the MgFe(CO3)2 (10-2) surface (#2) (outermost layer 2 O, subsurface MgFeC2O2) was studied in r²SCAN+U, where its out-of-plane displacement of outer oxygen atoms (positive away from the slab centre) equals -0.05 Å. the TmCr4Al8 (110) surface (#139) (outermost layer half a layer of Cr, subsurface 2 Al) was studied in r2SCAN, where its out-of-plane displacement of outer chromium atoms (positive away from the slab centre) equals -0.10 Å. Within r2SCAN, the Rb4B9S9 (1-10) surface (#2) (outermost layer S, subsurface Rb) is found to have an out-of-plane displacement of outer sulfur atoms (positive away from the slab centre) of -0.16 Å. the C8H16FeN4Na2O4S2 (100) surface (#14) (outermost layer half a layer of Na, subsurface 2 H) was studied in r²SCAN+rVV10, where its out-of-plane displacement of outer sodium atoms (positive away from the slab centre) equals -0.55 Å. Within r2SCAN, the fcc calcium metal (110) surface (outermost layer half a layer of Ca, subsurface Ca) is found to have an out-of-plane displacement of outer calcium atoms (positive away from the slab centre) of -0.14 Å. the spinel MnSc2Se4 (110) surface (outermost layer half a layer of Se, subsurface half a layer of Sc, half a layer of Se and MnScSe2) was studied in r2SCAN, where its out-of-plane displacement of outer selenium atoms (positive away from the slab centre) equals 0.11 Å. Within r2SCAN, the NbNiAs (001) surface (#62) (outermost layer Nb, subsurface As) is found to have an out-of-plane displacement of outer niobium atoms (positive away from the slab centre) of -0.18 Å. the EuIrAl4Si2 (102) surface (#123) (outermost layer Al, subsurface Si) was studied in r2SCAN, where its out-of-plane displacement of outer aluminum atoms (positive away from the slab centre) equals -0.27 Å. the YSc3O6 (201) surface (#206) (outermost layer O (out of 4 O), subsurface Sc, ScO, O, 3 O (out of 4 O) and Y2Sc2) was studied in r2SCAN, where its out-of-plane displacement of outer oxygen atoms (positive away from the slab centre) equals -0.17 Å. Within r2SCAN, the hexagonal tungsten silicide (10-11) surface (outermost layer half a layer of Si, subsurface Si) is found to have an out-of-plane displacement of outer silicon atoms (positive away from the slab centre) of -0.09 Å. the Ag3AuF8 (011) surface (#21) (outermost layer F, subsurface 3 F) was studied in r2SCAN, where its out-of-plane displacement of outer fluorine atoms (positive away from the slab centre) equals -0.38 Å. the PuSn2 (001) surface (#141) (outermost layer Sn, subsurface Pu) was studied in r2SCAN, where its out-of-plane displacement of outer tin atoms (positive away from the slab centre) equals -0.16 Å. Within r2SCAN, the Cd3BeS4 (102) surface (#121) (outermost layer S, subsurface Cd3BeS2) is found to have an out-of-plane displacement of outer sulfur atoms (positive away from the slab centre) of 0.09 Å. Within r2SCAN, the Ruddlesden-Popper bilayer calcium ruthenate (110) surface (outermost layer O (out of CaO), subsurface Ca (out of CaO) and O) is found to have an out-of-plane displacement of outer oxygen atoms (positive away from the slab centre) of -0.14 Å. Within r²SCAN+U, the Rb4Fe2O5 (11-1) surface (#15) (outermost layer RbO, subsurface Rb) is found to have an out-of-plane displacement of outer oxygen atoms (positive away from the slab centre) of -0.09 Å and an out-of-plane displacement of outer rubidium atoms (positive away from the slab centre) of 0.03 Å. Within r²SCAN+rVV10, the titanium trisulphide (001) surface (#11) (outermost layer 2 S, subsurface Ti) is found to have an out-of-plane displacement of outer sulfur atoms (positive away from the slab centre) of 0.01 Å.